First-principles data

Compound  Space group  Functional  Remark  E_form [eV atom⁻¹]
Hf2SiN4  Cc  PET-OMat-S (machine-learned potential)  -  -1.4
CrN5Nb4  I4/mmm  PET-OMat-S (machine-learned potential)  not the ground state  -0.9
CrMoN2  P-3m1  MACE-MPA-0 (machine-learned potential)  -  -0.4
CO8Si3  C2  MACE-MPA-0 (machine-learned potential)  -  -2.4